When the gas-phase ion-pair formation e⁻ + BMeCl2 → BCl2⁺ + CH3⁻ + e⁻ is calculated with PBE0-D3(BJ)//ωB97X-D3(BJ) (remark: not checked against measurements), the thermochemical threshold energy at 0 K is 11.93 eV.

When the gas-phase ion-pair formation e⁻ + AlH2(SMe) → AlH2⁺ + SMe⁻ + e⁻ is calculated with B2GP-PLYP-D3(BJ)//ωB97X-D3(BJ) (remark: not checked against measurements), the thermochemical threshold energy at 0 K is 9.18 eV.